Calculated properties

bismuth indium selenide Bi2InSe4 (R-3m), (0001) face / RPBE / CO adsorption energy (RPBE) -0.01 eV
scandium indium nitride Sc2In2N (R-3m), (0001) face / RPBE / CO adsorption energy (RPBE) -0.01 eV
V6CoPd (P4/mmm), (112) surface, slab: large / RPBE / CO adsorption energy (RPBE) -1.989 eV
tantalum molybdenum nitride TaMoN (P4/nmm), (001) face / RPBE / CO adsorption energy (RPBE) -0.731 eV
Pd3Au2Bi (P-3m1), (11-20) surface, slab: large / RPBE / CO adsorption energy (RPBE) -0.83 eV
barium gold arsenide BaAuAs (P63/mmc), (10-12) face / RPBE / CO adsorption energy (RPBE) -0.23 eV
zirconium nitride Zr2N (P42/mnm) / RPBE (remark: −3.38 eV on another face) / CO adsorption energy (RPBE) -2.075 eV
CuTeSe (P213), (100) surface / RPBE / CO adsorption energy (RPBE) -0.10 eV
yttrium zirconium nitride YZr2N3 (I4/mmm) / RPBE / CO adsorption energy (RPBE) -0.721 eV
SmZn2Al2 (I4/mmm), (112) surface / RPBE / CO adsorption energy (RPBE) -0.55 eV
InSb4Te7 (P-3m1), (0001) face / RPBE / CO adsorption energy (RPBE) -0.01 eV
vanadium tungsten boride V3W3B8 (Pmm2), (001) face, slab: large / RPBE / CO adsorption energy (RPBE) -1.824 eV
intermetallic MoRu2 (Cmcm), (001) face / RPBE / CO adsorption energy (RPBE) -1.64 eV
LaRhIn (P-62m), (11-21) surface / RPBE / CO adsorption energy (RPBE) -1.495 eV
intermetallic HfMoAl (Cmcm), (001) face, slab: large / RPBE / CO adsorption energy (RPBE) -1.763 eV
bismuth palladium selenide BiPdSe (P213), (100) face / RPBE / CO adsorption energy (RPBE) -0.38 eV / COOH adsorption energy (RPBE) 0.03 eV / E_ads(CO) − E_ads(COOH) (RPBE) -0.41 eV
intermetallic CsZnTl4 (Immm), (001) face / RPBE (remark: relaxed again to a b axis 24% longer than its try's) / CO adsorption energy (RPBE) -0.10 eV / COOH adsorption energy (RPBE) 0.22 eV / E_ads(CO) − E_ads(COOH) (RPBE) -0.33 eV
hafnium zirconium nitride Hf2Zr3N4 (P-3m1), (10-13) face / RPBE / CO adsorption energy (RPBE) -2.761 eV
CuCd2InSe4 (Cm), (010) surface / RPBE (remark: relaxed again to a volume 10% larger than its try's) / CO adsorption energy (RPBE) -0.40 eV / COOH adsorption energy (RPBE) 0.45 eV / E_ads(CO) − E_ads(COOH) (RPBE) -0.84 eV
intermetallic Ta5W5Mo2 (C2/m) / RPBE / CO adsorption energy (RPBE) -1.914 eV
hafnium molybdenum germanide HfMoGe (Pnma), (210) face / RPBE / CO adsorption energy (RPBE) -1.854 eV
Sb3Te4 (R-3m), (0001) surface / RPBE / CO adsorption energy (RPBE) -0.01 eV
Ti4ON (Cmmm), (021) face / RPBE / CO adsorption energy (RPBE) -3.04 eV
intermetallic TiPtAl (P63/mmc), (0001) face / RPBE / CO adsorption energy (RPBE) -1.20 eV
nickel bismuth sulfide Ni2BiS (Pmma), (010) face / RPBE / CO adsorption energy (RPBE) -1.23 eV
Rh (rhodium metal), (210) face, slab: large / RPBE / CO adsorption energy (RPBE) -1.755 eV
ZrGa3 (I4/mmm), (001) surface / RPBE / CO adsorption energy (RPBE) -1.28 eV
titanium oxide Ti5O (C2/c), (311) face, slab: large / RPBE / CO adsorption energy (RPBE) -3.50 eV
hafnium zirconium carbide Hf2ZrC2 (R-3m), (0001) face / RPBE / CO adsorption energy (RPBE) -2.445 eV
intermetallic TiRhZn (P-3m1), (11-20) face, slab: large / RPBE / CO adsorption energy (RPBE) -1.687 eV
SrCu4P3 (P4/mmm), (102) surface / RPBE / CO adsorption energy (RPBE) -0.48 eV
vanadium gallium carbide V4GaC3 (P63/mmc), (10-10) face / RPBE / CO adsorption energy (RPBE) -1.199 eV